an optimally tuned hybrid (PBE-based, with a spin-orbit correction) run on InGaO2 (space group Ima2) finished: computed direct–fundamental bandgap difference (optimally tuned hybrid functional) = 0.68 eV